In0.8Si0.2O1.6 glass | r2SCAN (remark: a learned potential made the glass) | zero-frequency dielectric constant: 14.6
amorphous Sb33Se36Te31 | r2SCAN (remark: a learned potential made the glass) | zero-frequency dielectric constant: 32.8
amorphous Sn66Ga19Mg8W7 oxide | r2SCAN (remark: a learned potential made the glass) | zero-frequency dielectric constant: 14.8
Ge25Sb18Se57 glass | r2SCAN (remark: a learned potential made the glass) | zero-frequency dielectric constant: 18.2
Ge19Se58Si23 glass | r2SCAN (remark: a learned potential made the glass) | zero-frequency dielectric constant: 10.3
amorphous Si67La27Zn6 oxide | r2SCAN (remark: a learned potential made the glass) | zero-frequency dielectric constant: 9.03
Al0.43Zr0.38Hf0.19O1.785 glass | r2SCAN (remark: a learned potential made the glass) | zero-frequency dielectric constant: 17.8
amorphous Si83B17 oxynitride with 26% N | r2SCAN (remark: a learned potential made the glass) | zero-frequency dielectric constant: 5.02
Hf0.54Si0.35Sr0.11OxNy glass (N/(N+O) = 0.43) | r2SCAN (remark: a learned potential made the glass) | zero-frequency dielectric constant: 15.5
Ta0.9Si0.1O2.45 glass | r2SCAN (remark: a learned potential made the glass) | zero-frequency dielectric constant: 16.2
amorphous Ge23As9Se68 | r2SCAN (remark: a learned potential made the glass) | zero-frequency dielectric constant: 8.88
amorphous Al34Hf33Si33 oxynitride with 6% N | r2SCAN (remark: a learned potential made the glass) | zero-frequency dielectric constant: 10.3
Si0.52H0.25C0.23 glass (ρ = 2.187 g/cm³) | r2SCAN (remark: a learned potential made the glass) | zero-frequency dielectric constant: 12.1
Zn0.49Si0.29Sn0.22O1.51 glass | r2SCAN (remark: a learned potential made the glass) | zero-frequency dielectric constant: 9.84
In0.52Zn0.25Zr0.13W0.1O1.59 glass | r2SCAN (remark: a learned potential made the glass) | zero-frequency dielectric constant: 17.7
Hf0.51Al0.27Zr0.17Si0.05O1.865 glass | r2SCAN (remark: a learned potential made the glass) | zero-frequency dielectric constant: 16.4
Hf0.41Zr0.39Al0.2O1.9 glass | r2SCAN (remark: a learned potential made the glass) | zero-frequency dielectric constant: 18.9
In0.63Al0.32W0.05O1.575 glass | r2SCAN (remark: a learned potential made the glass) | zero-frequency dielectric constant: 14.7
Si0.57Al0.43OxNy glass (N/(N+O) = 0.34) | r2SCAN (remark: a learned potential made the glass) | zero-frequency dielectric constant: 7.53
Ti0.84Hf0.16O2 glass | r2SCAN (remark: a learned potential made the glass) | zero-frequency dielectric constant: 27.6
amorphous Al40Ta37Zr18Si5 oxide | r2SCAN (remark: a learned potential made the glass) | zero-frequency dielectric constant: 14.0
Si0.86Mg0.14O1.86 glass | r2SCAN (remark: a learned potential made the glass) | zero-frequency dielectric constant: 4.46
amorphous In56Al19Zn19Ga6 oxide | r2SCAN (remark: a learned potential made the glass) | zero-frequency dielectric constant: 13.4
Hf0.41Y0.38Al0.21O1.705 glass | r2SCAN (remark: a learned potential made the glass) | zero-frequency dielectric constant: 17.5
Hf0.76Al0.16Ti0.08O1.92 glass | r2SCAN (remark: a learned potential made the glass) | zero-frequency dielectric constant: 18.0
Sn0.8Al0.2O1.9 glass | r2SCAN (remark: a learned potential made the glass) | zero-frequency dielectric constant: 14.7
Hf0.57Al0.26Ba0.17OxNy glass (N/(N+O) = 0.08) | r2SCAN (remark: a learned potential made the glass) | zero-frequency dielectric constant: 15.2
Si0.53Al0.47OxNy glass (N/(N+O) = 0.37) | r2SCAN (remark: a learned potential made the glass) | zero-frequency dielectric constant: 8.15
Al0.59Ti0.32La0.09O1.66 glass | r2SCAN (remark: a learned potential made the glass) | zero-frequency dielectric constant: 14.9
S10Se26Si27Te37 glass | r2SCAN (remark: a learned potential made the glass) | zero-frequency dielectric constant: 8.17
Al0.82Si0.18O1.59 glass | r2SCAN (remark: a learned potential made the glass) | zero-frequency dielectric constant: 7.60
Al0.63Y0.24Hf0.13O1.565 glass | r2SCAN (remark: a learned potential made the glass) | zero-frequency dielectric constant: 12.6